Calculated properties

Crystal	Symmetry	Case	Functional	Remark	Result
Cs2GeClBr5	I4mm, No. 107	-	PET-OMat-S (machine-learned potential)	-	E_f -1.33 eV atom⁻¹
LuAlH6	R-3m, No. 166	pressurized to 2 GPa	r²SCAN+D4	-	conduction-band effective mass 0.29 m_0
Mn2Fe3Co3	R-3m, No. 166	-	MEAM (force field)	without LO-TO splitting	highest-frequency Γ mode without LO–TO splitting 287 cm-1
Nb2Mo3Ru3	Cmmm, No. 65	-	PBEsol	-	computed energy gap 0.00 eV